Computed values

Q: What does r²SCAN+rVV10 give for perovskite SrZrO3 with 1 In for Zr and 1 interstitial H in 8 formula units (lowest arrangement found, stress-free, space group P1, pseudocubic axes a ≤ b ≤ c) (remark: this method missed its lab check; the cell is polar, so this may be a frozen ferroelectric's response)?
A: The soft-mode frequency (E ∥ a) is 216 cm-1, the soft-mode frequency along the b axis is 216 cm-1, the soft-mode frequency along the c axis is 117 cm-1, the relative weight of the soft mode in the phonon part of the permittivity (E ∥ a) is 0.11, the relative weight of the soft mode in the phonon part of the permittivity (E ∥ b) is 0.24 and the fractional soft-mode contribution to ε_ion along c is 0.14.

Task: estimate the r²SCAN+rVV10 result for TiO₂ in the rutile structure with Sc on 1 of the Ti sites and Cl on 1 of the O sites in 16 formula units (stress-free Cm structure, most stable atomic arrangement found, ideal rutile cell setting (a ≤ b)) (remark: this method missed its lab check; the rutile cell can't hold a distortion that may lower it; the cell is polar, so this may be a frozen ferroelectric's response; undoped rutile TiO2 comes out much too soft).
Answer: soft-mode frequency (E ∥ a) 83 cm-1, soft-mode frequency along the b axis 83 cm-1, soft-mode frequency along the c axis 79 cm-1, relative weight of the soft mode in the phonon part of the permittivity (E ∥ a) 0.20, relative weight of the soft mode in the phonon part of the permittivity (E ∥ b) 0.20 and fractional soft-mode contribution to ε_ion along c 0.31